{"compound": "hydroxylated α-cristobalite SiO2(101) (single silanols, 4.9 OH/nm²)", "system": "band of the O-H stretch of weakly hydrogen-bonded OH bonded to Si (the higher in wavenumber of 2 such; one mode per cell) at the reacting site after the step O-Ru(C5H5)* + H2O + H2O → O-Ru(OH)* + CpH + H2O (earlier: RuCp2 binds at O-H and loses Cp as CpH), cell area 1.6 nm²", "method": "r2SCAN+rVV10", "remark": "such values missed their lab check in r2SCAN+rVV10; the product may have lower forms; rough for a hydrogen-bonded group", "anharmonic wavenumber (Morse estimate) [cm-1]": 3566}
{"compound": "β-Si3N4(0001) with 6.0 NH2/nm² and 6.0 NH/nm²", "system": "band of the symmetric N-H stretch of weakly hydrogen-bonded NH2 bonded to Si (one mode per cell) at the reacting site after the step N-H* + Hf(NMe2)4 → N-Hf(NMe2)3* + HNMe2, cell area 1.5 nm²", "method": "r2SCAN+rVV10", "remark": "such values missed their lab check in r2SCAN+rVV10; the product may have lower forms; rough for a hydrogen-bonded group", "anharmonic wavenumber (Morse estimate) [cm-1]": 3342}